First-principles data

clean InP(110), surface In atom (bonded to 3 P, and to O of the adsorbate; 0.4 Å below the adsorbate-free surface's top heavy atom) beside intact adsorbed hexafluoroacetylacetone (enol), at a coverage of 0.68/nm²; PBEsol ΔSCF on r2SCAN+rVV10 geometries (remark: its lab check passed, but had no case like this; its calibration, in a metal, may not carry over); core-level In 3d5/2 binding energy (from the vacuum level of the adsorbate-free surface, calibrated to one measured line) 448.93 eV
TS2 for Si–N bond cleavage in SiF$_3$–N(SiH$_3$)$_2$ (silicon nitride cluster model) by OH⁻ in water, 4 further explicit waters, etchant at 1 mol/L, associative path; at this point: 2 H transfers; ωB97M-V/SMD//B3LYP-D4; Si-N Wiberg bond order (bond to the leaving group) 0.74; intrinsic atomic orbital charge on the central Si 1.97 e; intrinsic atomic orbital charge on the leaving N -1.34 e
(111)-oriented copper with 1.5 × 10¹⁴ iodine atoms/cm² added to its bare surface, recoil ejection of I from the surface, outermost surface I, 3-fold coordinated to Cu, kicked straight out along the normal, lateral cell area 0.66 nm², 0 K; r2SCAN molecular dynamics (remark: not checked against measurements); outward kinetic energy left to the I once it has escaped (estimated after a recoil of 3.231 eV) 0.16 eV; outward kinetic energy left to the I once it has escaped (estimated after a recoil of 4.349 eV) 1.31 eV
ordered Ga$_{0.75}$Al$_{0.25}$P (P-43m), titanium dopant on a gallium site (TiGa), chemically ordered alloy; r2SCAN with HSE06 band edges (remark: such peaks were too low in GaN; this method missed its lab check on levels); emission peak if radiative (electron capture at charge +1) 1.24 eV
In$_2$O$_3$ (amorphous), reaction In-O + H2 → In-H + H-O of one molecule with one In-O bond, at one 2.13 Å bond picked for a low transition state, with the attacked In bonded to 5 O, and the leaving O to 4 In at angles of 102°, 112° and 141° to the bond, before the molecule comes; r2SCAN+rVV10 (remark: a learned potential made the glass); Bader charge of the attacked In 1.90 e; Bader charge of the leaving O -1.27 e
Sc in place of one Ni atom 0.7 Å below the Ni-terminated δ-Ni2Si(100) surface, axes b < a < c, Sc relaxes off the site; rev-vdW-DF2 (remark: this method missed its lab check on pure metals; the clean slab may be magnetic; run without spin, though it may be magnetic); substitution energy (Sc taken from solid Sc, Ni returned to ferromagnetic solid Ni) -0.24 eV
unsupported w-GaN(0001) film (P6_3mc, 3 cation layers), 2×2 slab, positive and negative faces covered with OH⁻ and H⁺, respectively, at 3 per 35 Å² each; HSE06 on r2SCAN+rVV10 geometries (remark: not checked against measurements; sensitive to the arrangement of H; the k-mesh can miss a band edge); electron affinity (from the bulk band edge, polarization's positive face) 2.23 eV
amorphous Ga-Zn mixed oxide with a molar Ga-to-Zn ratio of 1:5, O atom (neighbours Ga at 1.82 Å (which has 4 O), Zn at 1.93 Å (4 O), Zn at 1.96 Å (3 O); 2.5 Å from the defect) at an O vacancy (charge 0; the missing O was bonded to 1 Ga and 3 Zn; nearest metals Zn at 1.5 Å, Zn at 1.6 Å, Zn at 1.6 Å, Ga at 2.6 Å and Zn at 3.2 Å); r2SCAN meta-GGA (remark: such values missed their lab check; a learned potential made the glass); quadrupole coupling C_Q of ¹⁷O -4.39 MHz; field-gradient asymmetry η 0.74